Relaxed structures from a DFT study of these cases:
- an O vacancy with added N near the interface of amorphous HfO2 on amorphous In2O3
- an O vacancy near the interface of amorphous HfO2 on amorphous In2O3

They can include metastable forms and reference structures, such as a clean host or a free molecule. Learned potentials proposed many of the starting structures, and made any amorphous part.

A periodic cell (Hf40In52NO157, charge +5), relaxed in HSE06:
250
Lattice="11 0 0 0 11 0 0 0 26.2338" pbc="T T T"
Hf 7.707 8.098 0.233
Hf 5.668 5.415 0.329
O 9.52 7.163 0.294
O 5.748 9.427 0.317
O 3.941 6.354 0.44
O 10.921 4.557 0.539
In 1.821 5.61 0.46
O 0.988 0.833 0.58
In 9.759 0.191 0.671
O 7.662 0.886 0.763
O 2.633 3.645 0.994
O 2.683 9.73 1.103
In 4.078 8.244 1.206
In 5.641 0.321 1.408
In 0.701 2.83 1.392
O 6.59 7.016 1.549
O 3.711 1.278 1.604
O 8.621 9.386 1.639
In 10.799 8.288 1.823
O 1.627 7.212 1.928
O 9.862 1.928 1.952
In 7.871 2.788 1.998
O 5.5 4.588 2.129
In 2.054 0.165 2.476
O 6.034 1.998 2.654
In 4.14 3.062 2.693
O 8.139 4.642 3.064
O 0.968 4.855 3.072
O 0.217 10.108 3.052
O 1.288 1.972 3.332
O 4.307 7.498 3.269
In 7.472 9.328 3.308
O 5.57 10.229 3.313
In 10.035 5.361 3.431
In 6.221 6.098 3.401
O 10.076 7.445 3.645
In 2.404 6.407 3.655
In 10.228 1.482 4.014
O 8.191 1.978 4.066
O 3.439 4.535 4.162
O 7.123 7.668 4.38
In 6.27 0.982 4.584
O 2.618 10.519 4.578
O 4.245 2.032 4.657
In 1.545 3.615 4.691
In 4.21 9.051 4.746
O 10.368 3.447 4.896
In 0.738 9.464 4.975
O 7.838 10.477 4.972
In 8.012 3.768 5.12
O 2.216 7.908 5.138
O 6.263 5.135 5.322
O 9.103 5.536 5.512
In 8.886 7.557 5.489
O 10.678 0.482 5.773
In 4.735 3.749 5.785
O 1.335 5.403 5.971
In 3.151 0.891 6.148
O 6.619 2.524 6.164
O 5.055 10.79 6.222
O 10.274 8.872 6.372
O 1.808 2.624 6.534
O 4.575 7.999 6.596
In 10.573 4.752 6.734
In 8.968 10.528 6.665
In 2.624 6.774 6.968
In 5.971 6.405 7.07
O 7.587 7.834 7.114
O 4.157 5.252 7.185
O 4.199 2.366 7.462
In 0.289 1.579 7.598
O 1.864 0.026 7.729
In 5.995 1.435 7.835
O 9.86 3.106 7.784
In 5.626 9.456 7.822
O 7.382 10.837 8.049
O 9.693 5.872 8.309
O 1.452 7.824 8.276
In 2.859 3.633 8.359
O 10.032 0.037 8.524
In 0.494 9.534 8.637
O 7.159 5.223 8.679
O 1.954 5.377 8.862
In 8.132 7.222 9.043
O 4.671 0.027 9.116
O 6.003 7.845 9.079
O 1.47 2.26 9.404
In 9.009 4.063 9.441
In 0.287 6.494 9.467
In 2.704 0.537 9.722
O 6.66 2.242 9.651
O 9.968 8.253 9.717
In 8.472 0.323 9.97
O 4.109 4.153 10.053
In 6.063 4.242 10.104
O 1.454 10.076 10.476
O 9.392 2.164 10.612
O 10.562 4.808 10.642
In 2.912 5.714 10.728
O 6.766 10.258 10.827
O 3.776 7.716 10.933
In 5.518 0.942 10.959
In 5.765 8.407 11.065
In 0.428 2.873 11.17
O 7.77 7.431 11.218
O 7.693 4.435 11.411
O 1.169 6.892 11.418
O 3.613 1.412 11.482
In 9.678 8.383 11.763
O 1.975 4.184 11.947
In 2.152 8.713 11.863
O 9.151 10.42 11.851
O 5.504 5.88 12.154
O 6.833 1.362 12.476
In 8.418 2.72 12.47
N 4.323 6.017 12.485
O 0.934 1.532 12.822
In 0.278 5.447 12.757
In 7.803 6.033 12.795
In 2.967 2.61 13.126
O 10.288 3.656 13.054
O 5.962 8.888 13.119
O 0.259 8.989 13.128
O 9.656 6.845 13.23
In 7.357 10.462 13.188
In 10.541 10.945 13.321
O 4.05 6.667 13.502
O 3.269 9.363 13.461
O 9.257 1.478 14.033
O 7.398 3.46 14.213
O 4.046 4.232 14.276
O 1.648 3.712 14.529
O 8.921 9.396 14.547
O 6.793 6.081 14.586
O 0.871 6.353 14.632
O 3.687 1.264 14.685
Hf 0.116 2.523 14.706
Hf 4.698 8.437 14.697
In 2.333 10.621 14.792
Hf 5.827 4.309 14.993
Hf 10.568 8.034 15.051
O 0.495 0.447 15.185
O 6.92 0.353 15.152
Hf 2.521 5.421 15.281
O 1.32 8.841 15.571
Hf 8.04 2.108 15.689
O 9.701 3.525 15.746
O 6.411 8.523 15.767
O 3.501 7.195 15.949
O 3.98 9.857 16.006
Hf 4.991 0.696 16.23
O 9.209 6.467 16.201
O 5.932 2.64 16.289
Hf 8.126 9.977 16.447
Hf 7.216 6.858 16.545
O 9.178 0.736 16.617
O 0.882 2.297 16.721
O 5.754 5.311 16.744
O 10.089 9.216 16.852
O 2.259 4.778 17.069
Hf 9.411 4.706 17.301
Hf 2.336 8.441 17.258
Hf 0.081 0.638 17.495
O 8.053 3.189 17.533
O 6.323 10.738 17.49
O 3.67 1.134 17.669
Hf 2.504 2.898 17.843
O 7.884 8.339 17.764
O 1.569 10.293 17.836
O 0.806 7.33 17.998
Hf 6.3 3.959 18.131
O 7.687 5.594 18.276
O 4.409 3.435 18.512
O 10.792 4.467 18.646
Hf 10.001 8.566 18.846
O 8.572 10.301 18.819
O 3.248 8.953 19.045
O 1.481 1.534 19.062
O 10.063 1.567 19.054
Hf 6.623 9.646 19.124
O 5.882 7.801 19.308
Hf 2.956 0.021 19.413
Hf 1.248 5.827 19.431
O 2.123 3.83 19.639
O 3.181 6.22 19.553
O 9.036 7.222 19.925
O 4.974 10.582 19.964
O 6.136 4.441 20.122
Hf 0.208 2.903 20.172
O 10.595 9.895 20.207
Hf 7.158 6.4 20.274
Hf 8.941 0.572 20.445
Hf 4.122 3.617 20.531
O 0.468 7.414 20.528
Hf 4.049 7.663 20.461
O 7.207 1.776 20.599
O 3.723 1.643 20.729
O 7.235 10.217 21.041
O 0.271 4.87 21.141
O 1.985 10.676 21.221
O 8.454 5.088 21.27
O 9.581 2.45 21.376
O 5.476 6.673 21.464
Hf 5.644 0.728 21.556
Hf 0.865 9.051 21.729
Hf 7.449 3.467 21.867
Hf 9.902 6.492 21.859
O 1.09 2.424 21.981
O 3.196 4.652 21.955
O 7.802 7.522 22.043
O 2.775 8.052 21.973
O 5.373 2.813 22.154
O 9.347 0.077 22.375
O 10.015 8.477 22.614
Hf 2.478 1.043 22.827
O 4.256 10.924 22.75
Hf 8.05 9.528 22.898
Hf 1.331 4.397 23.005
O 0.745 6.446 23.056
O 6.432 4.792 23.155
Hf 10.216 1.742 23.329
Hf 6.391 6.823 23.381
O 6.782 0.313 23.508
O 8.217 2.77 23.55
Hf 4.428 4.366 23.613
O 6.134 8.849 23.612
O 0.821 0.568 23.842
O 2.977 2.8 23.804
O 1.146 9.014 23.812
O 9.358 6.208 23.924
O 4.487 6.42 23.879
O 10.795 3.604 24.042
Hf 2.579 7.288 23.966
O 2.479 5.186 24.493
Hf 4.996 10.28 24.554
Hf 10.451 7.863 24.688
O 8.565 8.963 24.785
O 3.132 0.438 24.865
O 9.325 1.077 25.05
O 3.473 8.89 24.957
Hf 7.4 1.739 25.106
In 9.422 4.682 25.344
O 6.89 6.547 25.347
O 4.981 3.832 25.489
O 1.218 7.259 25.544
Hf 1.719 10.152 25.522
O 5.463 1.081 25.596
In 3.538 2.24 25.877
O 7.798 3.611 26.195
O 10.854 9.482 26.227

A periodic cell (Hf40In52NO157, charge +4, net moment 1 μB), relaxed in HSE06:
250
Lattice="11 0 0 0 11 0 0 0 26.2338" pbc="T T T"
O 10.863 9.491 0.003
Hf 7.719 8.102 0.231
Hf 5.663 5.433 0.335
O 9.528 7.174 0.309
O 5.75 9.435 0.329
In 1.819 5.619 0.465
O 3.936 6.364 0.471
O 0.995 0.841 0.578
O 10.911 4.566 0.556
In 9.761 0.192 0.662
O 7.666 0.886 0.76
O 2.632 3.65 1.001
O 2.682 9.735 1.107
In 4.084 8.259 1.214
In 5.645 0.329 1.404
In 0.701 2.83 1.381
O 3.714 1.284 1.607
O 6.59 7.036 1.565
O 8.62 9.39 1.65
In 10.797 8.297 1.828
O 9.863 1.927 1.949
O 1.62 7.219 1.944
In 7.872 2.787 1.989
O 5.504 4.595 2.133
In 2.052 0.167 2.473
O 6.033 2.003 2.655
In 4.141 3.071 2.692
O 8.136 4.638 3.06
O 0.974 4.867 3.085
O 0.213 10.116 3.065
O 1.29 1.973 3.325
O 4.301 7.505 3.286
In 7.457 9.316 3.307
O 5.559 10.23 3.315
In 10.032 5.361 3.41
In 6.218 6.099 3.41
In 2.4 6.417 3.671
O 10.069 7.446 3.653
In 10.229 1.477 4.005
O 8.19 1.973 4.066
O 3.445 4.54 4.167
O 7.114 7.667 4.4
In 6.261 0.982 4.579
O 2.61 10.521 4.58
O 4.237 2.036 4.665
In 1.552 3.609 4.687
In 4.197 9.057 4.757
O 10.375 3.444 4.875
In 0.729 9.469 4.99
O 7.817 10.472 4.972
In 8.007 3.76 5.117
O 2.202 7.91 5.164
O 6.261 5.128 5.331
O 9.103 5.524 5.492
In 8.884 7.544 5.5
O 10.656 0.471 5.765
In 4.723 3.749 5.802
O 1.362 5.386 5.992
In 3.134 0.894 6.149
O 6.606 2.515 6.168
O 5.04 10.8 6.235
O 10.254 8.877 6.388
O 1.8 2.609 6.525
O 4.561 8.007 6.606
In 10.579 4.748 6.709
In 8.94 10.531 6.667
In 2.615 6.771 7.01
In 5.956 6.409 7.075
O 7.596 7.77 7.136
O 4.168 5.256 7.2
O 4.176 2.378 7.493
In 0.276 1.562 7.581
O 9.843 3.083 7.723
O 1.82 10.996 7.706
In 5.954 1.387 7.809
In 5.599 9.431 7.858
O 7.349 10.798 8.045
O 9.724 5.869 8.276
O 1.394 7.81 8.278
In 2.848 3.639 8.423
O 9.989 0.041 8.537
In 0.411 9.5 8.641
O 7.207 5.131 8.739
O 2.017 5.411 8.926
In 8.122 7.158 9.075
O 5.984 7.767 9.065
O 4.623 10.975 9.088
O 1.426 2.251 9.389
In 9.008 4.036 9.373
In 0.297 6.451 9.507
O 6.629 2.143 9.643
In 2.647 0.494 9.68
O 9.92 8.194 9.765
In 8.412 0.339 9.992
In 6.079 4.124 10.134
O 4.132 4.174 10.099
O 1.416 10.032 10.454
O 9.294 2.209 10.623
O 10.481 4.8 10.626
In 2.998 5.736 10.841
O 6.718 10.189 10.793
O 3.751 7.685 10.896
In 5.469 0.853 10.954
In 0.344 2.887 11.149
In 5.724 8.332 11.072
O 7.674 7.343 11.264
O 3.563 1.351 11.407
O 1.16 6.845 11.464
O 7.493 4.445 11.588
In 9.583 8.358 11.805
O 9.107 10.414 11.843
O 1.942 4.172 11.855
In 2.104 8.677 11.853
O 6.808 1.317 12.443
In 8.317 2.757 12.554
O 0.883 1.55 12.773
In 0.285 5.438 12.827
In 7.684 6.02 12.938
In 2.913 2.568 13.018
O 10.226 3.684 13.044
O 5.947 8.843 13.104
O 0.216 8.982 13.111
O 4.474 4.273 13.243
O 4.2 6.47 13.204
In 7.317 10.436 13.208
O 9.577 6.82 13.25
O 3.256 9.262 13.435
In 10.481 10.935 13.356
N 3.92 5.389 13.831
O 9.248 1.514 14.038
O 7.255 3.46 14.351
O 1.638 3.81 14.383
O 3.736 1.222 14.548
O 8.901 9.426 14.504
O 6.495 6.06 14.593
Hf 4.677 8.28 14.637
Hf 0.122 2.567 14.663
O 0.76 6.345 14.71
In 2.357 10.594 14.73
O 6.936 0.342 15.146
O 0.538 0.496 15.147
Hf 5.53 4.18 15.121
Hf 10.537 8.023 15.051
Hf 2.37 5.393 15.563
O 1.292 8.873 15.554
Hf 8.036 2.119 15.736
O 6.382 8.489 15.723
O 9.706 3.517 15.755
O 3.968 9.788 15.945
O 3.669 3.813 16.001
O 3.431 7.142 15.955
Hf 4.987 0.647 16.196
O 9.111 6.42 16.157
O 5.994 2.535 16.405
Hf 8.115 9.961 16.443
Hf 7.164 6.823 16.548
O 9.218 0.704 16.612
O 0.957 2.397 16.645
O 5.816 5.25 16.826
O 10.012 9.089 16.811
Hf 2.316 8.503 17.246
Hf 9.403 4.702 17.328
O 1.802 5.008 17.388
Hf 0.153 0.76 17.457
O 6.309 10.702 17.465
O 3.678 1.107 17.616
O 8.118 3.155 17.6
Hf 2.636 3.041 17.711
O 7.803 8.327 17.764
O 1.517 10.322 17.838
O 0.782 7.437 18.024
Hf 6.36 3.904 18.201
O 7.711 5.577 18.326
O 4.476 3.37 18.607
O 10.667 4.452 18.775
O 8.57 10.294 18.804
Hf 10.019 8.573 18.854
O 1.542 1.605 18.98
O 3.252 8.999 19.033
O 10.115 1.546 19.055
Hf 6.625 9.647 19.117
O 5.87 7.813 19.342
Hf 2.964 0.078 19.387
Hf 1.266 5.803 19.361
O 2.169 3.847 19.64
O 3.19 6.252 19.556
O 9.036 7.245 19.932
O 4.988 10.633 19.946
Hf 0.259 2.907 20.152
O 6.153 4.454 20.18
O 10.569 9.906 20.242
Hf 7.16 6.412 20.288
Hf 8.973 0.561 20.437
O 0.469 7.429 20.525
Hf 4.044 7.691 20.46
O 7.222 1.786 20.593
Hf 4.114 3.608 20.57
O 3.703 1.639 20.791
O 7.242 10.22 21.045
O 0.314 4.877 21.167
O 1.978 10.69 21.203
O 8.47 5.102 21.29
O 9.614 2.437 21.365
O 5.467 6.696 21.489
Hf 5.661 0.732 21.557
Hf 0.866 9.057 21.723
Hf 9.932 6.493 21.84
Hf 7.462 3.476 21.863
O 1.113 2.434 21.994
O 3.211 4.679 21.99
O 2.781 8.068 21.99
O 7.806 7.531 22.053
O 5.39 2.804 22.179
O 9.348 0.082 22.384
O 10.023 8.478 22.622
O 4.273 10.905 22.748
Hf 2.5 1.04 22.812
Hf 8.064 9.525 22.896
Hf 1.341 4.404 23.005
O 0.75 6.461 23.08
O 6.44 4.794 23.171
Hf 10.238 1.746 23.314
Hf 6.397 6.825 23.384
O 6.793 0.315 23.516
O 8.238 2.779 23.549
Hf 4.44 4.371 23.633
O 6.153 8.85 23.639
O 0.837 0.565 23.834
O 2.998 2.798 23.814
O 1.15 9.016 23.816
O 9.368 6.208 23.931
O 4.5 6.421 23.922
Hf 2.587 7.292 23.969
O 10.814 3.598 24.057
O 2.48 5.192 24.515
Hf 5.005 10.285 24.555
Hf 10.461 7.856 24.683
O 8.581 8.968 24.793
O 3.144 0.436 24.865
O 9.338 1.082 25.046
O 3.48 8.894 24.966
Hf 7.415 1.735 25.092
In 9.428 4.667 25.329
O 6.901 6.55 25.361
O 4.983 3.842 25.517
Hf 1.724 10.153 25.51
O 5.471 1.089 25.597
O 1.229 7.277 25.558
In 3.539 2.241 25.876
O 7.809 3.604 26.193

A periodic cell (Hf40In52O158), relaxed in r2SCAN:
250
Lattice="11 0 0 0 11 0 0 0 26.2338" pbc="T T T"
O 9.541 7.147 0.223
Hf 7.721 8.124 0.197
O 5.801 9.432 0.247
Hf 5.703 5.437 0.303
O 3.982 6.392 0.4
O 1.021 0.86 0.531
O 10.951 4.614 0.505
In 1.862 5.663 0.475
In 9.801 0.22 0.656
O 7.693 0.904 0.725
O 2.67 3.684 0.96
O 2.725 9.752 1.049
In 4.123 8.26 1.264
In 5.675 0.334 1.378
In 0.728 2.884 1.382
O 6.617 7.043 1.523
O 3.733 1.294 1.556
O 8.669 9.387 1.583
In 10.826 8.318 1.808
O 9.876 1.989 1.901
O 1.693 7.273 1.934
In 7.877 2.844 1.997
O 5.543 4.598 2.087
In 2.085 0.182 2.454
O 6.048 2.015 2.62
In 4.158 3.08 2.679
O 1.015 4.87 3.021
O 0.195 10.174 2.998
O 8.146 4.694 3.054
O 5.591 10.214 3.223
O 1.318 2.002 3.287
O 4.348 7.482 3.277
In 7.517 9.342 3.282
In 10.066 5.373 3.444
In 6.259 6.096 3.411
O 10.123 7.478 3.631
In 2.406 6.438 3.712
In 10.24 1.483 3.976
O 8.203 2.014 4.035
O 3.485 4.561 4.144
O 7.168 7.682 4.36
O 2.623 10.564 4.502
In 6.271 0.982 4.581
O 4.258 2.035 4.622
In 1.588 3.622 4.683
O 10.399 3.48 4.835
In 4.228 9.07 4.76
O 7.865 10.512 4.938
In 0.749 9.533 4.978
O 2.237 7.974 5.147
In 8.061 3.773 5.181
O 6.308 5.138 5.332
O 9.155 5.569 5.504
In 8.919 7.595 5.51
O 10.692 0.493 5.736
In 4.76 3.751 5.79
O 1.407 5.442 5.947
In 3.159 0.892 6.146
O 5.034 10.716 6.117
O 6.644 2.506 6.164
O 10.305 8.911 6.405
O 1.807 2.647 6.527
O 4.59 7.957 6.581
In 10.633 4.786 6.744
In 8.946 10.556 6.684
In 2.718 6.791 7.023
In 6.005 6.397 7.139
O 7.607 7.899 7.112
O 4.199 5.206 7.224
O 4.203 2.358 7.425
In 0.281 1.603 7.592
O 1.845 0.001 7.677
O 9.798 3.116 7.699
In 5.616 9.471 7.829
In 6.028 1.522 7.914
O 7.344 10.841 8.068
O 1.467 7.829 8.238
O 9.798 5.896 8.313
O 10.003 0.104 8.51
In 2.924 3.655 8.457
O 7.211 5.211 8.647
In 0.418 9.51 8.574
In 8.191 7.247 9.029
O 5.933 7.792 9.021
O 4.662 0.074 9.054
O 2.254 5.482 9.098
O 1.467 2.258 9.385
In 9.004 4.051 9.435
In 0.448 6.453 9.498
O 9.964 8.315 9.614
In 2.667 0.481 9.681
O 6.753 2.245 9.724
In 8.426 0.328 10.004
O 4.191 3.785 10.165
In 6.112 4.386 10.229
O 1.36 10.074 10.457
O 10.614 4.765 10.586
O 9.401 2.148 10.661
O 6.603 10.173 10.916
In 5.475 0.969 10.958
In 3.376 5.567 11.047
O 3.559 7.659 11.01
O 7.845 7.502 11.134
In 5.641 8.147 11.063
In 0.408 2.871 11.151
O 7.851 4.482 11.427
O 3.521 1.184 11.525
O 5.553 5.982 11.537
O 0.71 7.108 11.501
In 9.755 8.298 11.71
O 9.115 10.363 11.829
O 1.95 4.256 11.929
In 2.032 8.717 11.877
O 6.81 1.352 12.5
In 8.342 2.784 12.511
In 0.136 5.487 12.738
In 7.431 6.162 12.734
O 0.889 1.519 12.822
In 2.903 2.532 13.026
O 10.278 3.654 13.056
O 5.977 8.656 13.145
In 7.264 10.358 13.089
O 0.228 9.055 13.232
O 4.413 4.103 13.288
O 9.438 6.869 13.319
In 10.415 10.965 13.348
O 3.267 9.146 13.509
O 3.901 5.37 13.887
O 9.213 1.548 14.047
O 7.223 3.583 14.319
O 1.662 3.727 14.442
O 8.847 9.459 14.534
O 3.684 1.163 14.596
O 6.411 6.221 14.616
Hf 0.108 2.56 14.674
O 0.731 6.347 14.654
Hf 4.734 8.276 14.715
In 2.309 10.532 14.721
Hf 5.483 4.331 15.048
Hf 10.486 8.022 15.012
O 6.89 0.367 15.126
O 0.498 0.48 15.195
Hf 2.348 5.376 15.459
O 1.282 8.822 15.586
Hf 7.975 2.174 15.671
O 9.69 3.566 15.726
O 6.395 8.58 15.828
O 3.451 7.111 15.918
O 3.673 3.839 16.049
O 3.97 9.771 15.999
Hf 4.973 0.688 16.163
O 9.142 6.478 16.182
O 5.959 2.59 16.361
Hf 8.1 10.028 16.418
Hf 7.18 6.864 16.542
O 9.168 0.783 16.602
O 0.906 2.396 16.691
O 5.785 5.34 16.847
O 10.045 9.228 16.801
Hf 2.333 8.478 17.223
Hf 9.411 4.721 17.3
O 1.751 5.037 17.325
Hf 0.119 0.716 17.425
O 6.295 10.756 17.482
O 3.672 1.133 17.619
O 8.097 3.191 17.564
Hf 2.621 3.069 17.663
O 7.884 8.358 17.78
O 1.551 10.324 17.807
O 0.752 7.457 18.019
Hf 6.33 3.937 18.137
O 7.723 5.604 18.303
O 4.468 3.369 18.595
O 10.65 4.458 18.775
Hf 9.995 8.601 18.786
O 8.56 10.352 18.795
O 1.523 1.587 18.999
O 10.094 1.571 19.031
O 3.245 9.002 19.036
Hf 6.627 9.675 19.093
Hf 2.96 0.09 19.342
Hf 1.256 5.814 19.315
O 5.878 7.821 19.278
O 3.194 6.258 19.493
O 2.164 3.864 19.601
O 9.082 7.232 19.899
O 4.983 10.642 19.935
Hf 0.264 2.91 20.116
O 6.161 4.465 20.144
Hf 7.18 6.422 20.231
O 10.581 9.913 20.191
Hf 8.97 0.594 20.411
Hf 4.053 7.687 20.42
Hf 4.119 3.615 20.541
O 0.523 7.42 20.53
O 7.223 1.799 20.561
O 3.7 1.655 20.78
O 7.239 10.238 21.026
O 0.326 4.892 21.152
O 1.984 10.705 21.186
O 9.605 2.48 21.343
O 8.481 5.118 21.255
O 5.492 6.702 21.441
Hf 5.662 0.744 21.538
Hf 0.883 9.069 21.678
Hf 7.48 3.487 21.821
Hf 9.952 6.504 21.799
O 3.217 4.711 21.947
O 1.111 2.449 21.97
O 7.82 7.569 21.989
O 2.811 8.068 21.962
O 5.4 2.818 22.157
O 9.367 0.109 22.355
O 10.04 8.506 22.576
O 4.281 10.907 22.718
Hf 2.503 1.048 22.786
Hf 8.082 9.548 22.86
Hf 1.35 4.422 22.987
O 6.462 4.809 23.129
O 0.745 6.474 23.089
Hf 10.244 1.783 23.294
Hf 6.442 6.837 23.338
O 6.812 0.332 23.486
O 8.236 2.793 23.515
Hf 4.458 4.395 23.594
O 6.165 8.861 23.586
O 0.836 0.595 23.815
O 3.003 2.821 23.77
O 1.176 9.041 23.767
O 9.338 6.247 23.857
O 4.533 6.448 23.863
Hf 2.621 7.311 23.942
O 10.806 3.644 24.028
O 2.512 5.215 24.482
Hf 5.03 10.29 24.533
Hf 10.485 7.876 24.639
O 8.596 8.988 24.748
O 3.157 0.449 24.821
O 3.509 8.911 24.904
O 9.354 1.11 25.019
Hf 7.427 1.769 25.081
In 9.425 4.768 25.34
O 6.936 6.554 25.311
O 5.008 3.854 25.463
O 1.264 7.319 25.535
Hf 1.747 10.158 25.487
O 5.487 1.107 25.559
In 3.547 2.256 25.848
O 7.796 3.654 26.162
O 10.877 9.497 26.177
